Simulation summary

MoO₂Cl₂* on N(CH₃)₂-precovered Si-terminated t-MoSi₂(112) (4.0 N(CH₃)₂ per nm²), surface cell area 1.24 nm² by rev-vdW-DF2 (remark: the surface itself rearranges; it may split as it lands) -> d_max(Mo-O) within the adsorbate 2.19 Å